Calculated properties

r2SCAN+rVV10 gives initially bare ZrN(100), after adsorbing 19.1 H per nm² (0.84 nm² cell) (remark: a rebuilt layer, which a real surface needn't reach; from a provisional projection) an ICOHP(H-Zr), mean for added H bonded to 2 Zr of -2.23 eV and an ICOBI bond index of the H–Zr bonds, averaged over added H with Zr coordination number 2 of 0.40.